compound & symmetry & theory & result \\
\hline
intermetallic Zr$_{3}$Ir & Cmcm, #63 & r²SCAN & bare conduction-electron plasma energy E$_{p}$ 3.14 eV; minimum unscreened plasma energy over polarizations 2.73 eV; position of the lowest plasmon resonance 14.59 eV; plasmonic quality factor −ε$_{1}$/ε$_{2}$ at 633 nm 0.14; solar absorptance α$_{s}$ (opaque) 38 %; VLT (10 nm film) 20 % \\
calcium gold indium germanide (Ca$_{2}$Au$_{4}$InGe$_{3}$) & P-4m2, #115 & r²SCAN & bare conduction-electron plasma energy E$_{p}$ 5.29 eV; minimum unscreened plasma energy over polarizations 5.14 eV; position of the lowest plasmon resonance 12.47 eV; plasmonic quality factor −ε$_{1}$/ε$_{2}$ at 633 nm 0.36; solar absorptance α$_{s}$ (opaque) 38 %; VLT (10 nm film) 37 % \\
intermetallic Sc$_{2}$MgIr$_{4}$In & P4/mmm, #123 & r²SCAN & bare conduction-electron plasma energy E$_{p}$ 5.31 eV; position of the lowest plasmon resonance 13.24 eV; plasmonic quality factor −ε$_{1}$/ε$_{2}$ at 633 nm 0.49; solar absorptance α$_{s}$ (opaque) 41 %; VLT (10 nm film) 33 %; spectral extent of optical hyperbolicity 0.00 eV \\
Pd$_{4}$La$_{2}$Sb$_{3}$As & P-4m2, #115 & r²SCAN & bare conduction-electron plasma energy E$_{p}$ 3.76 eV; minimum unscreened plasma energy over polarizations 2.65 eV; position of the lowest plasmon resonance 11.89 eV; solar absorptance α$_{s}$ (opaque) 45 %; VLT (10 nm film) 29 %; spectral extent of optical hyperbolicity 0.00 eV \\
intermetallic MgTa$_{2}$Co$_{2}$ & P4/mbm, #127 & r²SCAN & bare conduction-electron plasma energy E$_{p}$ 2.42 eV; minimum unscreened plasma energy over polarizations 2.19 eV; position of the lowest plasmon resonance 17.26 eV; solar absorptance α$_{s}$ (opaque) 45 %; VLT (10 nm film) 19 %; spectral extent of optical hyperbolicity 0.00 eV \\
intermetallic Sr$_{2}$Rh$_{3}$PdBi$_{4}$ & P-4m2, #115 & r²SCAN+rVV10 & bare conduction-electron plasma energy E$_{p}$ 4.03 eV; minimum unscreened plasma energy over polarizations 2.63 eV; position of the lowest plasmon resonance 10.77 eV; plasmonic quality factor −ε$_{1}$/ε$_{2}$ at 633 nm 0.37; solar absorptance α$_{s}$ (opaque) 42 %; VLT (10 nm film) 47 % \\
intermetallic Sc$_{3}$Pd$_{4}$Sn$_{4}$ & Immm, #71 & r²SCAN & bare conduction-electron plasma energy E$_{p}$ 2.91 eV; minimum unscreened plasma energy over polarizations 2.41 eV; position of the lowest plasmon resonance 13.25 eV; solar absorptance α$_{s}$ (opaque) 47 %; VLT (10 nm film) 24 %; spectral extent of optical hyperbolicity 0.00 eV \\
Ti$_{6}$BP$_{2}$ & P-62m, #189 & r²SCAN & bare conduction-electron plasma energy E$_{p}$ 2.29 eV; minimum unscreened plasma energy over polarizations 1.41 eV; position of the lowest plasmon resonance 19.82 eV; plasmonic quality factor −ε$_{1}$/ε$_{2}$ at 633 nm 0.14; solar absorptance α$_{s}$ (opaque) 44 %; VLT (10 nm film) 26 % \\
yttrium magnesium sulfide (Y$_{8}$MgS$_{4}$) & I4/m, #87 & r²SCAN+rVV10 & bare conduction-electron plasma energy E$_{p}$ 2.04 eV; position of the lowest plasmon resonance 13.64 eV; plasmonic quality factor −ε$_{1}$/ε$_{2}$ at 633 nm 0.01; solar absorptance α$_{s}$ (opaque) 51 %; VLT (10 nm film) 41 %; spectral extent of optical hyperbolicity 0.00 eV \\
Zr$_{4}$CS & C2/m, #12 & r²SCAN & bare conduction-electron plasma energy E$_{p}$ 2.69 eV; minimum unscreened plasma energy over polarizations 2.48 eV; position of the lowest plasmon resonance 18.01 eV; solar absorptance α$_{s}$ (opaque) 48 %; VLT (10 nm film) 28 %; spectral extent of optical hyperbolicity 0.00 eV \\
intermetallic Ca$_{8}$Pd$_{3}$Pt$_{2}$ & Cmmm, #65 & r²SCAN & bare conduction-electron plasma energy E$_{p}$ 2.53 eV; minimum unscreened plasma energy over polarizations 2.30 eV; position of the lowest plasmon resonance 9.56 eV; plasmonic quality factor −ε$_{1}$/ε$_{2}$ at 633 nm 0.70; solar absorptance α$_{s}$ (opaque) 40 %; VLT (10 nm film) 38 % \\
SrPtSb & I41md & r²SCAN+rVV10 & bare conduction-electron plasma energy E$_{p}$ 3.66 eV; minimum unscreened plasma energy over polarizations 3.39 eV; position of the lowest plasmon resonance 1.18 eV; energy width of the transparent range above the plasmon 0.00 eV; plasmonic quality factor −ε$_{1}$/ε$_{2}$ at 633 nm 0.18; solar absorptance α$_{s}$ (opaque) 53 % \\
intermetallic Y$_{2}$Pd$_{5}$Cu$_{5}$ & Pmmm, #47 & r²SCAN & bare conduction-electron plasma energy E$_{p}$ 4.65 eV; minimum unscreened plasma energy over polarizations 4.23 eV; plasmonic quality factor −ε$_{1}$/ε$_{2}$ at 633 nm 0.42; solar absorptance α$_{s}$ (opaque) 36 %; VLT (10 nm film) 29 %; spectral extent of optical hyperbolicity 0.00 eV \\
calcium rhodium silicide (CaRh$_{4}$Si$_{3}$) & P4/mmm, #123 & r²SCAN & bare conduction-electron plasma energy E$_{p}$ 4.75 eV; minimum unscreened plasma energy over polarizations 4.69 eV; position of the lowest plasmon resonance 18.96 eV; plasmonic quality factor −ε$_{1}$/ε$_{2}$ at 633 nm 0.04; solar absorptance α$_{s}$ (opaque) 42 %; VLT (10 nm film) 25 % \\
Ti4GaGe7 & I-4m2 & r²SCAN & bare conduction-electron plasma energy E$_{p}$ 2.45 eV; minimum unscreened plasma energy over polarizations 1.53 eV; position of the lowest plasmon resonance 18.05 eV; solar absorptance α$_{s}$ (opaque) 44 %; VLT (10 nm film) 15 %; spectral extent of optical hyperbolicity 0.00 eV \\
mercury cadmium fluoride (Hg$_{4}$CdF$_{12}$) & I4/mmm, #139 & r²SCAN & bare conduction-electron plasma energy E$_{p}$ 2.33 eV; minimum unscreened plasma energy over polarizations 1.76 eV; position of the lowest plasmon resonance 1.80 eV; energy width of the transparent range above the plasmon 0.32 eV; solar absorptance α$_{s}$ (opaque) 69 %; VLT (10 nm film) 86 % \\